r2SCAN+D3(BJ) gives calcium titanium hydride (CaTiH6) (#166) a formation energy of -0.11 eV/atom.

DFT (r2SCAN) gives scandium lutetium gallium oxide (Sc6LuGaO) (#216) a formation energy of -0.78 eV/atom.